r2SCAN-D4/SMD//B3LYP-D4 with no outer waters run on [Fe(H₂O)₆]³⁺ + C₂H₃N ⇌ [Fe(C₂H₃N)(H₂O)₅]³⁺ + H₂O in water, ligand, in any protonation state: acetonitrile (remark: the same calculation in ωB97M-V/SMD missed its lab check; the method's mean absolute error on like measurements is 8.8 log units) finished: log10 of the binding constant at 25 °C = -1.1
ωB97M-V/SMD//B3LYP-D4 with no outer waters run on reaction [Co(H₂O)₆]³⁺ + H₃SiO₄⁻ ⇌ [Co(H₃SiO₄)(H₂O)₅]²⁺ + H₂O in aqueous solution, ligand, in any protonation state: silicate (remark: this method missed its lab check; the method's mean absolute error on like measurements is 8.1 log units) finished: log10 of the binding constant at 25 °C = 20.5, standard Gibbs energy of reaction at 25 °C = -116.8 kJ/mol
r2SCAN-D4/SMD//B3LYP-D4 with 12 explicit outer waters run on H₂P₂O₇²⁻ binding to [In(H₂O)₆]³⁺ in water to give [In(H₂P₂O₇)(H₂O)₅]⁺ with release of H₂O, ligand, in any protonation state: pyrophosphate (remark: the same calculation in ωB97M-V/SMD missed its lab check; the method's mean absolute error on like measurements is 1.9 log units) finished: log10 of the binding constant at 25 °C = 4.7
ωB97M-V/C-PCM//B3LYP-D4 with no outer waters run on reaction [Fe(H₂O)₆]³⁺ + C₂H₂N₃⁻ ⇌ [Fe(C₂H₃N₃)(OH)(H₂O)₄]²⁺ + H₂O in aqueous solution, ligand, in any protonation state: 1,2,3-triazole (remark: the same calculation in ωB97M-V/SMD missed its lab check) finished: log10 of the binding constant at 25 °C = 30.6
PBE0-D3(BJ)/SMD//B3LYP-D4 with no outer waters run on complex formation in water according to [Cu(H₂O)₆]²⁺ + C₆H₅O₇³⁻ = [Cu(C₆H₅O₇)(H₂O)₃]⁻ + 3 H₂O, ligand, in any protonation state: citrate (remark: the same calculation in ωB97M-V/SMD missed its lab check; the method's mean absolute error on like measurements is 8.8 log units) finished: log10 of the binding constant at 25 °C = 23.2
ωB97M-V/SMD//B3LYP-D4 with 12 explicit outer waters run on the aqueous equilibrium [Co(H2O)6]²⁺ + S2O3²⁻ ⇌ [Co(S2O3)(H2O)5] + H2O, ligand, in any protonation state: thiosulfate (remark: this method missed its lab check; the method's mean absolute error on like measurements is 1.8 log units) finished: log10 of the binding constant at 25 °C = 6.3, standard Gibbs energy of reaction at 25 °C = -36.2 kJ/mol
ωB97M-V/C-PCM//B3LYP-D4 with no outer waters run on aqueous equilibrium [Fe(CN)3(H2O)3]⁻ + CN⁻ ⇌ [Fe(CN)4(H2O)2]²⁻ + H2O, ligand, in any protonation state: cyanide (remark: the same calculation in ωB97M-V/SMD missed its lab check; a species may have a lower form) finished: log10 of the binding constant at 25 °C = 3.0
r2SCAN-D4/SMD//B3LYP-D4 with no outer waters run on [Ni(H₂O)₆]²⁺ + C₄H₄O₄²⁻ = [Ni(C₄H₄O₄)(H₂O)₅] + H₂O (aqueous), ligand, in any protonation state: succinate (remark: the same calculation in ωB97M-V/SMD missed its lab check; the method's mean absolute error on like measurements is 8.8 log units) finished: log10 of the binding constant at 25 °C = 15.5
r2SCAN-D4/SMD//B3LYP-D4 with 12 explicit outer waters run on the aqueous equilibrium [Cu(H2O)4]⁺ + C2H2N3⁻ ⇌ [Cu(C2H2N3)(H2O)2] + 2 H2O, ligand, in any protonation state: 1,2,3-triazole (remark: the same calculation in ωB97M-V/SMD missed its lab check; the method's mean absolute error on like measurements is 1.9 log units) finished: log10 of the binding constant at 25 °C = 10.8
PBE0-D3(BJ)/SMD//B3LYP-D4 with no outer waters run on [Ga(H₂O)₆]³⁺ + NH₂OH ⇌ [Ga(NH₂OH)(H₂O)₅]³⁺ + H₂O in water, ligand, in any protonation state: hydroxylamine (remark: the same calculation in ωB97M-V/SMD missed its lab check; the method's mean absolute error on like measurements is 8.8 log units) finished: log10 of the binding constant at 25 °C = 6.3
PBE0-D3(BJ)/SMD//B3LYP-D4 with no outer waters run on [Ga(H₂O)₆]³⁺ + C₂H₄N₄ ⇌ [Ga(C₂H₄N₄)(H₂O)₅]³⁺ + H₂O in water, ligand, in any protonation state: 3-amino-1,2,4-triazole (remark: the same calculation in ωB97M-V/SMD missed its lab check; the method's mean absolute error on like measurements is 8.8 log units) finished: log10 of the binding constant at 25 °C = 4.3
LC-ωPBE-D3(BJ)/SMD//B3LYP-D4 with no outer waters run on reaction [In(H₂O)₆]³⁺ + NO₃⁻ ⇌ [In(NO₃)(H₂O)₅]²⁺ + H₂O in aqueous solution, ligand, in any protonation state: nitrate (remark: the same calculation in ωB97M-V/SMD missed its lab check; the method's mean absolute error on like measurements is 8.8 log units) finished: log10 of the binding constant at 25 °C = 2.3
ωB97M-V/SMD//B3LYP-D4 with 12 explicit outer waters run on the aqueous equilibrium [Co(H2O)6]²⁺ + C2H3O2⁻ ⇌ [Co(C2H3O2)(H2O)5]⁺ + H2O, ligand, in any protonation state: acetate (remark: this method missed its lab check; the method's mean absolute error on like measurements is 1.8 log units) finished: log10 of the binding constant at 25 °C = 2.6, standard Gibbs energy of reaction at 25 °C = -14.9 kJ/mol
ωB97M-V/C-PCM//B3LYP-D4 with no outer waters run on complexation equilibrium [Sr(H₂O)₉]²⁺ + C₄H₄O₆²⁻ ⇌ [Sr(C₄H₄O₆)(H₂O)₇] + 2 H₂O in water, ligand, in any protonation state: L-tartrate (remark: the same calculation in ωB97M-V/SMD missed its lab check) finished: log10 of the binding constant at 25 °C = 6.2
LC-ωPBE-D3(BJ)/SMD//B3LYP-D4 with no outer waters run on the aqueous equilibrium [Ce(H2O)8]³⁺ + C10H12N2O8⁴⁻ ⇌ [Ce(C10H12N2O8)(H2O)2]⁻ + 6 H2O, ligand, in any protonation state: ethylenediaminetetraacetate (remark: the same calculation in ωB97M-V/SMD missed its lab check; the method's mean absolute error on like measurements is 8.8 log units) finished: log10 of the binding constant at 25 °C = 46.8
ωB97M-V/SMD//B3LYP-D4 with no outer waters run on [Ga(H₂O)₆]³⁺ + C₃H₃NS ⇌ [Ga(C₃H₃NS)(H₂O)₅]³⁺ + H₂O in water, ligand, in any protonation state: thiazole (remark: this method missed its lab check; the method's mean absolute error on like measurements is 8.1 log units) finished: log10 of the binding constant at 25 °C = 2.2, standard Gibbs energy of reaction at 25 °C = -12.6 kJ/mol
PBE0-D3(BJ)/SMD//B3LYP-D4 with 12 explicit outer waters run on [In(NH₃)₄(H₂O)₂]³⁺ + NH₃ ⇌ [In(NH₃)₅(H₂O)]³⁺ + H₂O in water (remark: the same calculation in ωB97M-V/SMD missed its lab check; the method's mean absolute error on like measurements is 2.2 log units) finished: log10 of the binding constant at 25 °C = 3.3
r2SCAN-D4/SMD//B3LYP-D4 with 12 explicit outer waters run on [Ir(NH₃)(H₂O)₅]³⁺ + NH₃ ⇌ [Ir(NH₃)₂(H₂O)₄]³⁺ + H₂O in water (remark: the same calculation in ωB97M-V/SMD missed its lab check; the method's mean absolute error on like measurements is 1.9 log units) finished: log10 of the binding constant at 25 °C = 10.4
r2SCAN-D4/SMD//B3LYP-D4 with no outer waters run on [Ni(H₂O)₆]^2+ + CH₄N₂S <=> [Ni(CH₄N₂S)(H₂O)₅]^2+ + H₂O (aqueous), ligand, in any protonation state: thiourea (remark: the same calculation in ωB97M-V/SMD missed its lab check; the method's mean absolute error on like measurements is 8.8 log units) finished: log10 of the binding constant at 25 °C = 1.7
LC-ωPBE-D3(BJ)/SMD//B3LYP-D4 with no outer waters run on formation of [Zn(H₂PO₂)(H₂O)₅]⁺ from [Zn(H₂O)₆]²⁺ and H₂PO₂⁻ with release of H₂O in aqueous solution, ligand, in any protonation state: hypophosphite (remark: the same calculation in ωB97M-V/SMD missed its lab check; the method's mean absolute error on like measurements is 8.8 log units) finished: log10 of the binding constant at 25 °C = 6.4
DLPNO-CCSD(T)/CBS//B3LYP-D4 plus ωB97M-V/SMD solvation with no outer waters run on addition of one C₂H₃N₄⁻ ligand to [Cu(H₂O)₄]⁺ in water to form neutral [Cu(C₂H₄N₄)(OH)] with loss of 3 H₂O, ligand, in any protonation state: 3-amino-1,2,4-triazole (remark: the same calculation in ωB97M-V/SMD missed its lab check; the method's mean absolute error on like measurements is 9.5 log units) finished: log10 of the binding constant at 25 °C = 19.4
r2SCAN-D4/SMD//B3LYP-D4 with 12 explicit outer waters run on formation of [Ni(C₅H₁₀NO₂S)(H₂O)₃]⁺ from [Ni(H₂O)₆]²⁺ and C₅H₁₀NO₂S⁻ with release of 3 H₂O in aqueous solution, ligand, in any protonation state: L-methioninate (remark: the same calculation in ωB97M-V/SMD missed its lab check; the method's mean absolute error on like measurements is 1.9 log units) finished: log10 of the binding constant at 25 °C = 11.2
ωB97M-V/C-PCM//B3LYP-D4 with no outer waters run on aqueous equilibrium [Bi(H2O)8]³⁺ + C2H4O7P2⁴⁻ ⇌ [Bi(C2H5O7P2)(OH)(H2O)4]⁻ + 3 H2O, ligand, in any protonation state: 1-hydroxyethane-1,1-diphosphonate (remark: the same calculation in ωB97M-V/SMD missed its lab check) finished: log10 of the binding constant at 25 °C = 72.9
ωB97M-V/SMD//B3LYP-D4 with 12 explicit outer waters run on [Zn(NH₂OH)(H₂O)₅]^2+ + NH₂OH <=> [Zn(NH₂OH)₂(H₂O)₄]^2+ + H₂O (aqueous), ligand, in any protonation state: hydroxylamine (remark: this method missed its lab check; the method's mean absolute error on like measurements is 1.8 log units) finished: log10 of the binding constant at 25 °C = 3.8, standard Gibbs energy of reaction at 25 °C = -21.8 kJ/mol